First-principles data

## ZnSnSbAs (space group Cc), absolute temperature 300 K
r2SCAN+rVV10 results
median free path (heat carriers): 230 nm
median speed (heat carriers): 2.1 km/s
median lifetime (heat carriers): 98 ps

## Li6CuB4O10 (space group P-1), absolute temperature 300 K
r2SCAN results
median free path (heat carriers): 16 nm
median speed (heat carriers): 3.2 km/s
median lifetime (heat carriers): 4.3 ps